First-principles data

Crystal  Theory  Valence offset (film less substrate) [eV]  Conduction offset (film less substrate) [eV]
Fd-3m Ge(110) on I-42d ZnCN2(110)  r2SCAN+rVV10 with HSE06 band edges  2.26  -1.99
Fm-3m LiF(100) on Fddd Sc2S3(111)  r2SCAN+rVV10 with HSE06 band edges  -4.34  5.58